r2SCAN+rVV10 gives SnSeS4 [No. 10] (at 4 GPa) an atomic volume of 20.2 Å³/atom.
PET-OMat-S (machine-learned potential) predicts that CaPdRhGe2 [No. 119] has a c44 of 40.62 GPa, a VRH Poisson's ratio of 0.338, a polycrystalline longitudinal sound velocity of 4.330 km s⁻¹, a polycrystalline transverse sound velocity of 2.141 km s⁻¹ and a Debye temperature ΘD from the average sound velocity of 269.6 K.
r2SCAN+D3(BJ) predicts that BaVPO6 [No. 149] has a hole conductivity effective mass (directional harmonic mean) of 1.355 m_e.
r2SCAN+rVV10+SOC gives ZnIn3PTe4 [P1] (remark: doubtful: it includes the strain energy of another functional's geometry) a ΔEf of -0.44 eV atom⁻¹.